Calculated properties

Crystal & System & Method & Remark & Minimum adsorbate–surface Cl–Co distance [Å] & Maximum Cl-Si bond length within the adsorbate [Å] & Intramolecular Si–H bond length of the adsorbed species [Å] \\
\hline
SiHCl3(ads) on (Co,Si)-terminated CoSi(100) with PF3(ads) already present at 4.3 nm⁻² & periodic surface cell of 1.17 square nanometres & rev-vdW-DF2 & an adsorbed state may be short-lived & 2.44 & 2.10 & 1.47 \\